Compound  Space group  Case  Functional  Seebeck coefficient with 10²¹ holes per cm³ at 600 K, with scattering in proportion to the density of states [μV/K]
tetragonal sodium platinum hydride (Na2PtH4)  I4/mmm, #139  temperature: 600, bands: hse06, doping: 21  Boltzmann transport with scattering in proportion to the density of states (r2SCAN's bands fitted to HSE06's, with spin-orbit coupling)  148
cubic Tl2SnCl6 (thallium hexachlorostannate)  Fm-3m, #225  temperature: 600, doping: 21  scattering in proportion to the density of states in r2SCAN  186